Simulation summary

| Crystal | System | Method | Remark | Result |
|---|---|---|---|---|
| PtI adsorbed at the (011) face of PtSi with Si termination (axis convention b < a < c) | - | rev-vdW-DF2 | - | net charge of the adsorbed species by Bader analysis -0.89 e; ΔΦ_ads at an area of 1.58 nm² per adsorbate 0.30 eV; ω_max of the adsorbate (harmonic) 211 cm⁻¹ |
| amorphous InGaZnO4 (a-InGaZnO4) | Ga atom (bonded to 4 O; 3.65 Å from the defect) at an O vacancy holding one H (charge -1; as H on metal; the missing O was bonded to 2 In and 1 Ga; nearest metals In at 1.9 Å, In at 2.5 Å, Ga at 3.1 Å, Ga at 3.7 Å and Ga at 3.8 Å) | r²SCAN | such values missed their lab check; a learned potential made the glass; it may ionize in a larger cell; metals trap two of the electrons, and in HSE06 such forms are almost never as stable as charge +1 | ⁷¹Ga quadrupolar coupling constant C_Q -14.7 MHz; asymmetry parameter of the nuclear quadrupole interaction 0.63 |